First-principles data

Compound & Case & Functional & Remark & Minimum migration barrier over directions, relative to the bulk value [eV] & Migration barrier in the easiest direction minus the bulk's, plus the segregation energy [eV] \\
\hline
diffusion of the Mo vacancy along the coincidence interface of tetragonal MoSi2(110) with two sheets of graphene & matched at 4:13 surface cells, rotated by 13.9°, graphene strained by 2.1% and 1.8% & RPBE+D4 & the same calculation in r2SCAN missed its lab check; an idealized interface; its electronic state is unsure; its dispersion energy is unsure & -2.98 & -5.18 \\
diffusion of the pair of substitutional S and a vacancy on Ru sites along the Σ9 (221)[1-10] symmetric tilt grain boundary in CsCl-type RuAl & - & DFT (r2SCAN) & not checked against measurements; a path might leave an antisite behind; the defect's lowest form includes an antisite, and might come apart & -0.18 & -2.06 \\
diffusion of the B interstitial or interstitialcy along the Σ5 (210)[001] symmetric tilt grain boundary in diamond-cubic Si & charge 0 & DFT (r2SCAN) & not checked against measurements; a filled level lies in the conduction band, so the defect's own charge may not be the cell's & 0.79 & -0.38 \\
diffusion of the pair of substitutional Cu and a vacancy on Ta sites along the (10-12) twin boundary in WC-type TaN & - & DFT (PBEsol) & not checked against measurements; the defect probably lies lower away from the boundary; not relaxed in its magnetic state & 0.38 & -0.71 \\